* NbN (space group P-6m2, hexagonal), vacancy-assisted zinc migration, substitutional on the N site, paired with a N vacancy, chemical potentials limited by the elemental phases or spontaneous vacancy formation, competing compounds neglected: r²SCAN (remark: this method missed its lab check; diffusion in real samples may be far faster) activation energy of diffusion with equilibrium vacancies (Nb-rich) 4.46 eV, activation energy of diffusion with equilibrium vacancies (N-rich) 7.12 eV
* beta-Ga2O3, platinum dopant on a gallium site, charge 0, spin 1/2, on the Ga site with 6 O at a mean 2.00 Å, about C1 symmetry, nucleus: O with 3 Ga at 1.89 to 2.11 Å and 1 Pt at 2.06 Å, 2.06 Å from the atom with the most spin: HSE isotropic ¹⁷O hyperfine coupling a -12.6 MHz, axial ¹⁷O hyperfine coupling b (A∥ = a + 2b) -2.91 MHz, quadrupole coupling eQVzz/h of ¹⁷O -3.33 MHz, field-gradient asymmetry η 0.66, net spin on the atom (in its Voronoi cell) 0.013 electrons, net s spin on the atom (in its PAW sphere) 0.001 electrons